| Compound | Method | Theoretical band gap [eV] | measured |
|---|---|---|---|
| rhombohedral barium titanate | HSEsol | 3.77 | BaTiO3 (perovskite, P4mm): band gap 3.3 eV (approximate) |